First-principles data

Task: estimate the DFT-r2SCAN result for W2S3Se in P3m1, trigonal (remark: doubtful: it includes the strain energy of another functional's geometry).
Answer: ΔHf -0.81 eV per atom

Task: estimate the DFT-PBEsol result for MgAg2SiTe4 in Aem2, orthorhombic.
Answer: ΔHf -0.16 eV per atom

Q: What does vdW-DF2 give for NiSi in P63/mmc, hexagonal (starting from the wurtzite structure)?
A: The ΔHf is 0.05 eV per atom.
Experimentally, NiSi (Pnma) has a formation enthalpy of -20.6 kcal/mol, or -0.447 eV/atom (298 K).

Q: What does DFT-PBE give for Pt3CoSi4 in Pm, monoclinic?
A: The ΔHf is -0.66 eV per atom.

Q: What does MACE-MPA-0 (machine-learned potential) give for BaSrTi2O6 in Imm2, orthorhombic?
A: The ΔHf is -3.26 eV per atom.

Task: estimate the MACE-MPA-0 (machine-learned potential) result for RuO2 in Fm-3m, cubic.
Answer: ΔHf -0.85 eV per atom
Measurements on RuO2 (P42/mnm) find a formation enthalpy of -72.8 kcal/mol (298 K).

Task: estimate the DFT-PBEsol result for LiAuCuAl in F-43m, cubic.
Answer: ΔHf -0.32 eV per atom

Q: What does DFT-PBEsol give for Li2CdSn in P-6m2, hexagonal?
A: The ΔHf is 0.03 eV per atom.

Task: estimate the vdW-DF-C09 result for CdSiMoO6 in P312, trigonal.
Answer: ΔHf -2.25 eV per atom

Task: estimate the SevenNet-l3i5 (machine-learned potential) result for Sr2PtSO6 in C2/m, monoclinic.
Answer: ΔHf -1.60 eV per atom

Q: What does PBE+U give for Na2Fe2C2O7 in P-31c, trigonal?
A: The ΔHf is -1.67 eV per atom.

Q: What does PET-OMat-S (machine-learned potential) give for GaSc5N6 in P-6m2?
A: The ΔHf is -1.57 eV per atom.